## NaTa7Sn2C6 (P-3m1)
r2SCAN results
formation energy from the elements: -0.56 eV/atom

## Ag3Ga4O8 (R-3m)
r2SCAN results
magnetic moment: 0.00 Bohr magnetons per atom

## Sc2Rh3Al9 (C2/c), (312) slab
r2SCAN results
surface energy σ: 1.89 J m-2

## aluminium oxyhydroxide (Cm)
HSE06 results
theoretical E_g^dir: 5.27 eV

## MgTaIrZn (F-43m)
HSE06 results
theoretical energy band gap: 1.50 eV

## ordered Na0.875Li0.125 (P4/nmm)
r2SCAN results
magnetic moment: 0.00 Bohr magnetons per atom

## BaSc2O4 (C2/c)
r2SCAN results
magnetic moment: 0.00 Bohr magnetons per atom

## orthorhombic lanthanum yttrium oxide (Pnma), (010) slab
r2SCAN results
surface energy σ: 1.11 J m-2

## Sr3As8Te3 (P2_1/m)
r²SCAN+rVV10 results
cell volume per atom: 29.4 Å^3/atom

## β-zinc tetraborate
r2SCAN results
ε_∞ (r2SCAN): 3.13

## NaAlTe2 (I4/mcm)
r2SCAN results
cell volume per atom: 29.4 Å^3/atom

## Bi2TeS2 (R-3m)
rev-vdW-DF2 results
magnetic moment: 0.00 Bohr magnetons per atom

## BeTe (P63mc)
r2SCAN results
mass per unit volume: 5.01 g/cc
signed distance to the hull of all other phases (positive above): -463 meV atom⁻¹
cohesive energy (E_coh): 3.50 eV/atom
experiment: BeTe (F-43m): cohesive energy = 3.43 eV per atom (heats of formation); BeTe (zincblende, F-43m): density = 5.09 g/cm³ (calculated (X-ray) density)

## NaSr2Hf4Zn12 (R3m)
r²SCAN+rVV10 results
shear modulus μ: 30 GPa
tensile modulus: 74 GPa

## Li4MgGe2Se7 (Cc)
r²SCAN+rVV10 results
cell volume per atom: 23.8 Å^3/atom

## Ni5Ga2Al (Cmmm), (110) slab, non-spin-polarized
r2SCAN results
surface energy σ: 2.08 J m-2

## BaNiO2 (Pnma)
HSE06 results
theoretical energy band gap: 3.16 eV

## Cu2ZnSnSe4 (I-42m)
HSE06 results
theoretical energy band gap: 0.69 eV
experiment: Cu2ZnSnSe4 (I-4): band gap = 1.05 eV (single crystal, electrolyte electroreflectance)

## Hf7N (P6_3/mmc), (10-12) slab
PBEsol results
surface energy σ: 2.10 J m-2

## Al6HfTcSi16O42(O2)3 (P1)
r²SCAN+rVV10 results
bulk modulus B: 61 GPa

## CsK2B6O10Br (Cm), (001) slab
r2SCAN results
remark: may be polar
surface energy σ: 0.57 J m-2

## LiGeSi3As4 (Pbam)
HSE06 results
theoretical E_g^dir: 1.69 eV

## Cs2Sr3Ti4O11F2 (I4/mmm), (001) slab
r²SCAN+rVV10 results
IP: 2.72 eV

## Rb3ScBr6 (P2_1/c)
r²SCAN+rVV10 results
bulk modulus B: 17 GPa